## Mg8LaSb6 (magnesium lanthanum antimonide) (space group R-3, no. 148), Bi dopant on a Sb site (Bi(Sb)), site fraction 1/12
PET-OMAD-S (machine-learned potential) results
substitution energy: 0.39 eV

## Ba-Sr-Mg compound Ba5Sr5Mg2 (space group C2/m, no. 12), Na dopant on a Sr site (Na(Sr)) (13-fold site), site fraction 1/15
hybrid DFT (HSE06) results
substitution energy: 0.17 eV